Simulation summary

| Compound | System | Theory | Result |
|---|---|---|---|
| gaseous TaCl3(OiPr) | name: trichloro(isopropoxo)tantalum | ωB97X-D3(BJ) | Hirshfeld charge on Ta 0.58 e; Hirshfeld (stockholder) charge of each Cl atom -0.18 e; Hirshfeld (stockholder) charge of the isopropoxy moiety -0.04 e; spin population (Hirshfeld) of the tantalum atom 0.79; per-atom Cl Hirshfeld spin population 0.05; integrated Hirshfeld spin density on the isopropoxy group 0.04 |
| gaseous Ta(OH) | name: hydroxotantalum | ωB97X-D3(BJ) | Hirshfeld charge on Ta 0.09 e; Hirshfeld charge on the OH ligand -0.09 e; spin population (Hirshfeld) of the tantalum atom 2.00; Hirshfeld fragment spin population ρ_spin of the hydroxo ligand 0.00 |
| gaseous TaBr4⁻ | triplet, anion of: tantalum tetrabromide | ωB97X-D3(BJ) | Hirshfeld charge on Ta 0.24 e; Hirshfeld (stockholder) charge of each Br atom -0.31 e; spin population (Hirshfeld) of the tantalum atom 1.57; per-atom Br Hirshfeld spin population 0.11 |
| gaseous TaCl2(OH)⁻ | doublet, anion of: dichloro(hydroxo)tantalum | ωB97X-D3(BJ) | Hirshfeld charge on Ta -0.04 e; Hirshfeld (stockholder) charge of each Cl atom -0.34 e; Hirshfeld charge on the OH ligand -0.28 e; spin population (Hirshfeld) of the tantalum atom 0.89; per-atom Cl Hirshfeld spin population 0.06; Hirshfeld fragment spin population ρ_spin of the hydroxo ligand 0.00 |